DFT results

With PBE, we obtain for NbTaCN (#25) (+2.4% biaxial strain in the (010) plane, other dimensions held) an average DOS within approximately ±0.2 eV of the Fermi level of 0.595 states/eV per atom, a Fermi-surface average of v_F of 3.404 10⁵ m/s, an E(ε) − E(0) of 29.16 meV/atom and a direction-averaged in-plane stress σ_ip (positive for tension) of 16.32 GPa. Calculations on intermetallic Hf5CuSn3 (#193) with PBEsol yield a mean atomic volume of 19.9 Å3/atom. With PBEsol, we obtain for intermetallic Fe6CoPt (#123) a mean atomic volume of 11.8 Å3/atom. With WC, we obtain for fcc cobalt (spins ferromagnetic) a net magnetization of 1.67 μB/atom. Experiment gives Co (fcc, Fm-3m) a saturation moment per atom of 1.7 μB (approximate value). Calculations on calcium nickel tungsten oxide (Ca2NiWO6) (#87) (on the lattice of Sr2NiWO6) with r2SCAN yield a mean distance to the closest neighbouring atom of 2.056 Å and an average distance from the Ca site to its 12 nearest neighbors of 2.805 Å. Calculations on scandium indium aluminum nitride (ScInAl2N4) (#82) (+2% biaxial strain in the (001) plane, other dimensions held) with PW91 yield a calculated minimum direct band gap of 2.446 eV. With PBEsol, we obtain for In4PAs3 (#215) (-0.8% uniaxial strain along [111]) (remark: without LO-TO splitting) a maximum zone-center phonon frequency (no LO-TO splitting) of 295 cm-1. Calculations on Nb2CoCu (P4/mmm) with PBEsol yield a crystallographic density D_x of 8.915 g/cc, a mean distance to the closest neighbouring atom of 2.652 Å, an a-axis lattice constant of 4.353 Å, a c lattice constant of 3.031 Å and an average distance from the Nb site to its 8 nearest neighbors of 2.652 Å.